Simulation summary

Within TASK, interstitial-type O defect near the boundary of non-crystalline HfO2 on non-crystalline InGa3Zn2O8 (0.2 Å into the amorphous InGa3Zn2O8 from interface 1, bonded to 1 Hf + 1 O + 1 Zn at charge 0, bonded to 1 Hf + 1 In + 1 Zn at charge -2) (remark: one site in one model; the glass itself may hold the carrier; includes a wider rearrangement of the stack; the defect moves or rebonds away from this site; not converged with the cell's size; its depth differs with its charge; the same calculation in HSE06 missed its lab check) is found to have a transition level above valence band of amorphous InGa3Zn2O8 (0/-2) of 0.82 eV.
Fe_Ga point defect close to the interface of amorphous Al2O3 on amorphous InGa3Zn2O8 (0.4 Å into the amorphous InGa3Zn2O8 from interface 1, at a site bonded to 4 O) was studied in HISS (remark: one site in one model; the glass itself may hold the carrier; includes a wider rearrangement of the stack; not converged with the cell's size; an unsure charge correction), where its transition level above valence band of amorphous InGa3Zn2O8 (+3/+2) equals 0.99 eV.